DFT results

Formula  Symmetry  Method  Remark  Result
FePdPt  P4mm, #99  r2SCAN  the magnetic order is undecided  magnetic moment 1.29 μB per atom
Y2BeO4  P21/c  r2SCAN  -  calculated band gap 5.01 eV